Calculations on the reaction SiH3CH3(g) → SiH2CH3* + H* (dissociative adsorption) at the two atoms of one dimer (bare Si and bare Si) on clean Si(001)-2×1, strained by −3.0% in its plane (2.22 nm² cell) with transition-state theory on HSE06-D3(BJ)//r2SCAN+rVV10 (remark: r2SCAN+rVV10 missed its lab check on barriers) yield a base-10 logarithm of the rate constant (s⁻¹) at 800 °C, with the adsorbed state as the initial state of 10.7 and a base-10 logarithm of the rate constant (s⁻¹) at 1000 °C, with the adsorbed state as the initial state of 10.9.

With r2SCAN ΔSCF on HSE06 geometries, we obtain for a Hf atom (bonded to 1 H at 1.98 Å and 6 O at 2.03 to 2.30 Å; bonded to the added H; 5.7 Å into the amorphous HfO2 from the interface) at interstitial H (charge -1; 4.2 Å into the amorphous HfO2 from the interface) in a stack of amorphous Al₂O₃ with an amorphous HfO₂ overlayer (remark: atoms' shifts narrowly missed their lab check; one small model of the interface; includes a wider rearrangement of the stack; the frozen core made Hf's shifts 21% too large in test molecules) a ΔBE(Hf 4f) vs. the interior mean of defect-free amorphous HfO₂ of -0.53 eV.

With r2SCAN meta-GGA, we obtain for vacant O site near the boundary between non-crystalline Hf₀.₅Zr₀.₅O₂ and non-crystalline SiO₂ (5.6 Å from interface 1 in a-Hf₀.₅Zr₀.₅O₂, coordinated by 3 Zr) (remark: one site in one model; not converged with the cell's size; the same calculation in HSE06 missed its lab check) a disproportionation energy U_eff for 2 D^q → D^(q+1) + D^(q−1), q = 0 of 0.14 eV and a disproportionation energy U_eff for 2 D^q → D^(q+1) + D^(q−1), q = -1 of 0.22 eV.

With HSE06 on r2SCAN+rVV10 geometries, we obtain for layered hexagonal (held flat) AlN with Sc on 16.7% of the cation sites, with the dopants filling whole columns along c (stress-free, Al40Sc8N48 cell) (remark: not checked against measurements) a ΔE relative to wurtzite of 161.9 meV per formula unit.

Calculations on the Si vacancy at the C core of the basal 90° Shockley partial in SiC (P63mc) (4H polytype, Burgers vector 1/3⟨1-100⟩, line along ⟨11-20⟩, glide plane (0001), core structure: glide set, with the single-period reconstruction, one defect per 12.3 Å of line) with r2SCAN meta-GGA (remark: this method missed its lab check in Si; may include the metastable core's own relaxation; a neighbour fills the vacancy at the core or in the bulk) yield a binding energy to the dislocation (positive = attractive) at a Fermi level 0.51 eV above the VBM of 3.02 eV and a binding energy to the dislocation (positive = attractive) at a Fermi level 2.07 eV above the VBM of 3.00 eV.

Calculations on P replacing Al (PAl) in α-Al₂O₃ (total magnetic moment 0 μB for q = 0 and 1 μB for q = -1) with HSE06 + one-dimensional multiphonon theory (remark: from an extrapolated curve; such values missed their lab check badly, and real capture can be far faster) yield an electron capture cross section by direct multiphonon emission at 300 K for the defect in charge state 0 of 4.6e-18 cm², an electron capture cross section by direct multiphonon emission at 150 K for the defect in charge state 0 of 8.5e-19 cm², an electron capture cross section by direct multiphonon emission at 450 K for the defect in charge state 0 of 1.7e-17 cm², a nonradiative electron capture coefficient at 300 K, direct multiphonon emission, for a center initially in charge state 0 of 8.6e-11 cm³/s and an activation energy of the electron capture cross-section near 300 K, charge state 0 of 0.09 eV.

Calculations on interstitial O (Oᵢ) in monoclinic ZrO₂ (charge +1, spin 1/2, about C1 symmetry, nucleus: O with 1 O at 1.36 Å and 3 Zr at 2.20 to 2.38 Å, 1.36 Å from the atom with the most spin) with r2SCAN on HSE06 geometries (remark: this charge is never the stable one; in a test radical the isotropic part was over 25% off the all-electron value) yield a ¹⁷O Fermi contact term of -26.5 MHz and an anisotropic ¹⁷O hyperfine coupling constant b (A∥ = a + 2b) of -33.0 MHz.

Calculations on a Si atom (bonded to 3 O at 1.62 to 1.66 Å and 1 Si at 2.55 Å; 1.4 Å from the defect's centre; 5.1 Å into the amorphous SiO2 from the interface) at an O vacancy (charge 0; 3.8 Å into the amorphous SiO2 from the interface) in a stack of Si(111)–SiO₂ interface with HSE06 ΔSCF (remark: atoms' shifts narrowly missed their lab check; one small model of the interface; the frozen core made Si's shifts 12% too large in test molecules) yield an EB(Si 2p, with defect) − EB(Si 2p, same atom without defect) of -0.70 eV.

Calculations on gaseous MoO2Cl2 (name: dichlorodioxomolybdenum) with CCSD(T)//ωB97X-D3(BJ) (remark: not checked against measurements) yield an IE_v of 12.18 eV, an AIE of 11.80 eV, a vertical electron affinity of 1.81 eV, an adiabatic electron affinity (EA_a) of 2.57 eV and a vertical detachment energy (VDE) of the anion of 2.97 eV.

With transition-state theory on HSE06-D3(BJ)//r2SCAN+rVV10, we obtain for the reaction O-H* + RuO4 → O-RuO3(OH)* on methylated amorphous SiO₂ as a model for SiOCH, with 2.8 Si–CH₃ nm⁻² and 1.4 OH nm⁻² (10 Pa gas pressure, 1.45 nm² cell) (remark: r2SCAN+rVV10 missed its lab check on sticking probabilities; a lower, reacted state exists; its electronic state is in doubt; one patch of a glass that a learned potential made; the product can fall back, so it assumes a further step that takes 1 s; the slab may have a lower form; with estimated vibrations) a log10 of the net turnover frequency in s⁻¹ at 150 °C, neglecting competing reactions of -22.1, a log10 of the net turnover frequency in s⁻¹ at 250 °C, neglecting competing reactions of -20.4, a log10 of the net turnover frequency in s⁻¹ at 350 °C, neglecting competing reactions of -19.1 and a log10 of the net turnover frequency in s⁻¹ at 450 °C, neglecting competing reactions of -18.3.

Calculations on randomly distributed O interstitials in NiSi₂ (Fm3̄m, #225) (concentration of 2.9 per 100 host sites) with r2SCAN on PBEsol geometries yield an approx. Ni share of PDOS(EF) of 65 %, an approx. Si share of PDOS(EF) of 34 % and an approx. O share of PDOS(EF) of 1 %.

With PBEsol at r2SCAN's lattice, we obtain for C on O's site next to Mg on Hf's site in monoclinic HfO2 (P21/c) (charge -2, at a 3-fold site of O, C1 symmetry) a C-O bond distance at the defect site of 1.551 angstrom.